First-principles data

crystal, space group, system, theory, remark, result
amorphous InGaZnO4, -, "O atom (bonded to 2 In and 1 Zn; 2.79 Å from the defect) at an O vacancy holding one H (charge -1; as H on metal; the missing O was bonded to 3 In; nearest metals In at 1.7 Å, In at 1.8 Å, In at 2.2 Å, Zn at 3.1 Å and In at 3.2 Å)", r2SCAN, "not checked against measurements; a learned potential made the glass; it may ionize in a larger cell; metals trap two of the electrons, and in HSE06 such forms are almost never as stable as charge +1; without the cell's charged background, about 0.2 eV higher per unit of positive charge; with the core hole its sign may differ", initial-state O 1s binding-energy shift (relative to its element's mean in the defect-free film) -0.65 eV; initial-state O 1s binding-energy shift (relative to the same atom without the defect) 0.29 eV
CHCO* → CH* + CO* on Rh(100), -, -, harmonic transition-state theory on rev-vdW-DF2, this method missed its lab check on barriers, "log10 of the forward rate constant in s⁻¹ (200 °C) 10.0; log10 of the forward rate constant in s⁻¹ (300 °C) 10.5; log10 of the forward rate constant in s⁻¹ (400 °C) 10.9; log10 of the backward rate constant in s⁻¹ (300 °C, per site at unit coverages) -0.7"
amorphous In-Ga-O with In:Ga = 1:2, -, "Ga atom (neighbours O at 1.90, 1.98, 2.04 and 2.04 Å; H at 1.57 Å; nearest metal Ga at 3.12 Å; 1.57 Å from the defect) at an O vacancy holding two H (charge 0; as two H on metals; the missing O was bonded to 1 In and 2 Ga; nearest metals Ga at 2.0 Å, Ga at 2.2 Å, In at 2.3 Å, Ga at 2.8 Å and Ga at 3.5 Å)", r2SCAN ΔSCF, not checked against measurements; a learned potential made the glass, core-level Ga 2p binding-energy shift (relative to its element's mean in the defect-free film) -0.56 eV
Cu, Fm-3m, "randomly placed Rh atoms on Cu sites, 2.9 per 100 lattice sites", LDA on PBEsol geometries, -, density of states at the Fermi level 0.31 states/(eV atom)
"MFM capacitor at V = 0 (film: Pca21 HfO2 (001), both electrodes: Ir (110))", -, "8 cation planes thick, fcc Ir strained to fit the film, abrupt single-domain model, polarization counted from cubic fluorite, polarized from bottom to top, with one O moved from the film's outermost layer into the electrode at the top interface, one per 79 Å², neutral cell, planes counted from the interface that the polarization points away from", r2SCAN+rVV10, not checked against measurements; an electrode reconstructed; the defect may be spread over several sites, defect-induced band shift relative to the Fermi level in cation plane 1 0.01 eV; defect-induced band shift relative to the Fermi level in cation plane 2 0.01 eV; defect-induced band shift relative to the Fermi level in cation plane 3 0.01 eV; defect-induced band shift relative to the Fermi level in cation plane 4 0.00 eV; defect-induced band shift relative to the Fermi level in cation plane 5 -0.01 eV; defect-induced band shift relative to the Fermi level in cation plane 6 -0.02 eV
diffusion of the interstitial C along the coincidence interface of tetragonal MoSi2(110) with bcc Ta(110), -, "matched at 3:7 surface cells, rotated by 24.7°, Ta strained by 1.4% and -3.1%", RPBE, the same calculation in r2SCAN missed its lab check; an idealized interface; the defect probably lies lower away from the interface, "migration barrier (along [-111]) 1.33 eV; migration barrier (in the plane, perpendicular to [-111]) 1.33 eV; migration barrier in the easiest direction minus the bulk's 0.97 eV; migration barrier in the easiest direction minus the bulk's, plus the segregation energy -3.57 eV"
carbon, Fd-3m, "pair made of a Be substitutional and a Si substitutional, ground-state structure at each charge state q", r2SCAN, the pair may not be bound, "relaxation volume (charge -2, Fermi level at the valence band top) 12.8 Å³; relaxation volume (charge -2, Fermi level at the conduction band bottom) 11.1 Å³; slope of the formation energy with tensile biaxial strain in the (001) plane (charge -2, Fermi level at the valence band top) -642 meV/%; slope of the formation energy with tensile strain under uniaxial stress along [110] (charge -2, Fermi level at the valence band top, minimum over orientations) -327 meV/%; slope of the formation energy with tensile strain under uniaxial stress along [110] (charge -2, Fermi level at the valence band top, maximum over orientations) -307 meV/%"
surface-hydroxylated m-HfO2(-111) (2.3 OH_t and 2.3 OH_br per nm²), -, "C atom (bonded to O and Cr; one of 5 alike) of intact adsorbed Cr(CO)6, θ = 0.76 nm⁻²", r2SCAN ΔSCF on r2SCAN+rVV10 geometries, "not checked against measurements; a bond of the surface opens; less sure, as electrons probably drifted into a level that the hole pulls down", core-level C 1s binding-energy shift (relative to C bonded to O and Cr in gaseous Cr(CO)6) -1.67 eV; final-state (screening) part of the C 1s shift (relative to C bonded to O and Cr in gaseous Cr(CO)6) -1.33 eV
theta-tantalum mononitride, -, "vacancy-assisted diffusion of substitutional Au on Ta sites, path: the lowest for long-range travel within one plane", r2SCAN, a rival form or path lies close; not checked against measurements, lowest principal value of the saddle's elastic dipole less the ground state's orientation average (positive if it expands the crystal) -4.1 eV; middle principal value of the saddle's elastic dipole less the ground state's orientation average (positive if it expands the crystal) -1.7 eV; highest principal value of the saddle's elastic dipole less the ground state's orientation average (positive if it expands the crystal) 13.7 eV
β-Si3N4(0001) with NH2 and NH coverages of 6.0 and 6.0 nm⁻², -, "etch step (*N)2(*NH)Si(SH) + HCl(g) → (*N)2(*NH)SiCl + H2S(g) (HCl replacing SH), lateral cell size: 1.50 nm²", r2SCAN+rVV10, -, zero-point correction to the reaction energy (from the separated reactants to the separated products) 0.00 eV
WS2, -, "recoiling S atom, 2H polytype, bonded to 3 W, 168-atom cell at 0 K, at r2SCAN+rVV10's lattice, kicked about 3° off [11-20], 47° from pointing at a bonded neighbour, on a line that passes 0.2 Å from the S atom 3.2 Å ahead, one trajectory after a recoil of 24.8 eV", r2SCAN molecular dynamics, -, kinetic energy of the struck atom (at 3.71 fs) 23.44 eV; kinetic energy of the struck atom (at 5.62 fs) 21.77 eV; kinetic energy of the struck atom (at 8.64 fs) 18.51 eV; kinetic energy of the struck atom (at 11.93 fs) 15.58 eV; kinetic energy of the struck atom (at 18.27 fs) 8.71 eV; kinetic energy of the struck atom (at 26.46 fs) 6.81 eV
amorphous In-Ga-Zn oxide (In:Ga:Zn = 2:3:1), -, "Zn atom (bonded to 4 O; 2.13 Å from the defect) at an O vacancy holding one H (charge +1; as H on metal; the missing O was bonded to 1 In, 2 Ga and 1 Zn; nearest metals Ga at 2.0 Å, Zn at 2.1 Å, In at 2.3 Å, Ga at 2.4 Å and Ga at 3.4 Å)", HSE06 on r2SCAN geometries, such values missed their lab check; a learned potential made the glass; includes a lasting rearrangement of the glass, quadrupole coupling C_Q of ⁶⁷Zn 21.8 MHz